Computed values

Compound	Symmetry	Theory	Compression modulus [GPa]
Al3S4	C2/m	MACE-MPA-0 (machine-learned potential)	63